{"formula": "α-cristobalite SiO2(101) with 4.9 single silanols per nm²", "case": "band of the Si-O stretch of OH bonded to Si (mixed with the bend of OH bonded to Si; motion of the slab's own bonds; the lower in wavenumber of 2 such; 2 modes per cell) at the reacting site after the step O-HfBr3* + H2O → O-HfBr2(OH)* + HBr (earlier: HfBr4 binds at O-H and loses Br as HBr), 1.6 nm² cell", "xc": "GGA-PBEsol", "remark": "not checked against measurements; the product may have lower forms", "absolute IR intensity A per cell (E-field perpendicular to the surface) [km/mol]": 93}